First-principles data

Task: estimate the r²SCAN+U result for InCr(BO₃)₂ (R-3, No. 148) (300 K).
Answer: third- to second-order force ratio F_3/F_2 in percent at classical thermal displacements 12, four-phonon scattering as a percentage of all scattering of heat-carrying phonons 3 and percentage of κ_lat carried by phonon coherences 1

Q: What does r2SCAN meta-GGA give for Cu₂ZnO₄ (Fd-3m, No. 227) (300 K)?
A: The third- to second-order force ratio F_3/F_2 in percent at classical thermal displacements is 18, the four-phonon scattering as a percentage of all scattering of heat-carrying phonons is 5 and the percentage of κ_lat carried by phonon coherences is 1.

Q: What does r²SCAN+rVV10 give for Mg4TeSe2S (P-4m2) (at 600 K)?
A: The third- to second-order force ratio F_3/F_2 in percent at classical thermal displacements is 30, the four-phonon scattering as a percentage of all scattering of heat-carrying phonons is 22 and the percentage of κ_lat carried by phonon coherences is 3.

Task: estimate the r²SCAN+rVV10 result for BiSbTe₃ (P2/m, No. 10) (300 K).
Answer: third- to second-order force ratio F_3/F_2 in percent at classical thermal displacements 20, four-phonon scattering as a percentage of all scattering of heat-carrying phonons 7 and percentage of κ_lat carried by phonon coherences 10